We ran r²SCAN on Ce2 Co1 Ge1 (P21/m, no. 11) and found that its quadrupole coupling size (Ge) is 12.8 MHz and its highest NQR line (Ge) is 2.14 MHz.

We ran r²SCAN on P3 Se1 U4 (Pmmm, no. 47) and found that its nearest neighbours (U–P) is 2.80 Å and its nearest neighbours (U–Se) is 2.87 Å.